Simulation summary

rhombohedral S3Sb2 in R-3m, No. 166, -1.5% (0001) biaxial strain
functional: PBE+D3(BJ)
a-axis length: 3.824 angstrom
lattice constant c: 27.62 angstrom
mass per unit volume: 4.837 g/cm3
average distance from each atom to its closest neighbor: 2.693 angstrom
shortest S–neighbor distance in the first coordination shell: 2.652 angstrom
longest center-to-vertex distance in the S coordination polyhedron: 2.860 angstrom
experiment: unstrained S3Sb2 (orthorhombic, Pnma): density 4.6 g/cm³

layered LiNiO2 in R-3m, +3.6% biaxial strain in the (0001) plane
functional: PBEsol
a-axis length: 2.961 angstrom
lattice constant c: 13.64 angstrom
mass per unit volume: 4.698 g/cm3
average distance from each atom to its closest neighbor: 2.014 angstrom
shortest Ni–neighbor distance in the first coordination shell: 1.972 angstrom
longest center-to-vertex distance in the Ni coordination polyhedron: 1.972 angstrom
experiment: unstrained LiNiO2 (layered, R-3m): density 4.8 g/cm³ (theoretical (crystallographic) density); unstrained LiNiO2 (α-NaFeO2 type, R-3m): a = 2.878, c = 14.19 Å